DFT-PBEsol run on CdBe4S2Se3 (space group R3m) finished: volume = 17.7 Å³ per atom
r²SCAN+SOC run on VMoCu2Al2 (space group P4mm) finished: density of states within about 0.4 eV of the Fermi level = 0.470 states/eV per atom, energy of mixing from VCuAl and MoCuAl in the P4/nmm structure = -6.732 meV/atom